DFT results

* CdAl4P4S in R3m: MACE-MPA-0 (machine-learned potential) Hill-averaged shear modulus GH 34.42 GPa, Young's modulus (Voigt–Reuss–Hill average) 91.02 GPa, elastic stiffness constant C11 145.3 GPa, elastic stiffness constant C12 60.62 GPa, elastic stiffness constant C13 51.02 GPa, elastic stiffness constant C33 152.1 GPa
* Hf4AgSnN2 in P-6m2: PET-OMat-S (machine-learned potential) Hill-averaged shear modulus GH 68.00 GPa, Young's modulus (Voigt–Reuss–Hill average) 176.5 GPa, elastic stiffness constant C11 239.7 GPa, elastic stiffness constant C12 98.95 GPa, elastic stiffness constant C13 102.1 GPa, elastic stiffness constant C33 224.2 GPa
* Sc4AlIn3O12 in P-1: DFT-PBEsol Hill-averaged shear modulus GH 64.88 GPa, Young's modulus (Voigt–Reuss–Hill average) 172.7 GPa, highest phonon frequency at q = 0 for the cell used in the calculation 659.8 cm⁻¹, Poisson's ratio (Voigt–Reuss–Hill average) 0.331, longitudinal acoustic velocity (polycrystalline average) 6.829 km/s, vt (polycrystal) 3.433 km/s
* InSc3O6 in R-3: DFT-PBEsol Hill-averaged shear modulus GH 71.86 GPa, Young's modulus (Voigt–Reuss–Hill average) 185.2 GPa, elastic stiffness constant C11 293.2 GPa, elastic stiffness constant C12 132.0 GPa, elastic stiffness constant C13 77.59 GPa